{"formula": "MgAl2Se4", "sg": "I-42m", "xc": "HSE06", "average volume per atom [Å3/atom]": 25.4}
{"formula": "B4P3Sb", "sg": "Amm2", "case": "+0.75% uniaxial strain along [100]", "xc": "PBEsol", "average volume per atom [Å3/atom]": 13.1}
{"formula": "Ir3Ru", "sg": "No. 139", "xc": "PET-MAD-S 1.6 (machine-learned potential)", "average volume per atom [Å3/atom]": 14.1}
{"formula": "As2Cl3F5Rb2", "sg": "No. 1", "xc": "PBEsol", "average volume per atom [Å3/atom]": 25.7}
{"formula": "AlBiO3", "sg": "No. 99", "case": "at a pressure of 5 GPa", "xc": "PBEsol+D3(BJ)", "average volume per atom [Å3/atom]": 10.4}
{"formula": "AlAsN3Sb3", "sg": "No. 6", "xc": "HISS+SOC", "average volume per atom [Å3/atom]": 18.7}
{"formula": "AgAlZr2", "sg": "No. 123", "xc": "HISS", "average volume per atom [Å3/atom]": 19.4}
{"formula": "SrRh4P3", "sg": "P4/mmm", "xc": "LDA", "average volume per atom [Å3/atom]": 15.9}